DFT results

Calculations on Ru solute at the Σ5(210)[001] STGB in fcc Rh (substitutional at the most compressed Rh site, one solute per 0.81 nm²) with r2SCAN (remark: this method missed its lab check) yield a segregation energy relative to a substitutional site in bulk Rh (negative = favorable segregation) of -0.02 eV.